| crystal | symmetry | case | functional | remark | result |
|---|---|---|---|---|---|
| Ga4BN4As | R3m | on the lattice of Al4BN4As | r²SCAN+rVV10 | - | mean distance to the nearest neighbour 1.873 Å; mean distance from the Ga site to its first shell of neighbours 1.880 Å |
| Y2Hf3N4 | P-3m1 | - | PET-OMat-S (machine-learned potential) | - | formation energy -1.6 eV per atom |
| Pb4CdS3Se2 | R3m, #160 | - | PBEsol | - | hole mass (harmonic mean over directions) 0.203 m_e |
| Li2FeBr5 | Cm | - | PBEsol | - | volume 26 Å³ per atom |
| V2Pt2S6TeSe | P1, #1 | spin-paired calculation | r²SCAN | - | density of states within about 0.4 eV of the Fermi level 0.453 states/eV per atom |
| V6RhGa | Pm-3, #200 | (110) biaxial strain, ε_∥ = -2.25%, ε_⊥ = 0 | r²SCAN | - | mean distance to the nearest neighbour 2.390 Å; shortest distance from Ga to its first shell of neighbours 2.609 Å; longest distance from Ga to its first shell of neighbours 2.646 Å |
| CsPCl6 | F-43m, #216 | - | PET-OMat-S (machine-learned potential) | without LO-TO splitting | highest zone-center phonon 417 cm⁻¹ |
| MgAg2SiTe4 | I-42m | -1.5% uniaxial strain along [110] | N12 | - | electron effective mass 0.11 electron masses |
| EuCuSH | P4/nmm, #129 | - | PBEsol | - | formation energy -0.9 eV per atom |
| Tl2WBr6 | Fm-3m, #225 | -1% (111) biaxial strain | LDA | - | density of states within about 0.2 eV of the Fermi level 1.048 states/eV per atom |
| CaY3Al8 | R3m, #160 | -2% (0001) biaxial strain | MACE-MPA-0 (machine-learned potential) | - | energy relative to the unstrained cell 8.129 meV/atom; mean in-plane stress, positive in tension -3.326 GPa |
| V4FeO4 | I4/m, #87 | - | r²SCAN | - | density 5.792 g/cm³; mean distance to the nearest neighbour 2.048 Å; lattice constant a 8.205 Å; lattice constant c 2.756 Å; mean distance from the O site to its 6 nearest neighbours 2.145 Å |
| Ga5NAs3Sb | R3m | - | PBEsol | - | density 5.489 g/cm³; mean distance to the nearest neighbour 2.322 Å; lattice constant a 3.917 Å; lattice constant c 48.43 Å; mean distance from the Ga site to its first shell of neighbours 2.411 Å |
| Rb2CaMgBi2 | P-4m2, #115 | - | PBEsol | - | formation energy -0.6 eV per atom |
| In2Al6As7Bi | P3m1, #156 | - | GFN1-xTB (tight binding) | - | lowest optical phonon at the zone centre (negative if imaginary) -35.98 cm⁻¹ |
| ReWZr2S8 | P3m1, #156 | - | r²SCAN-L | - | density of states within about 0.4 eV of the Fermi level 0.365 states/eV per atom |